BaSrPt (P4/nmm, #129) | PET-MAD-S 1.6 (machine-learned potential) | shear modulus (Hill average) 7.11 GPa | Young's modulus (Hill average) 19.87 GPa | elastic constant C11 42.92 GPa | elastic constant C12 20.26 GPa | elastic constant C13 29.87 GPa | elastic constant C33 51.47 GPa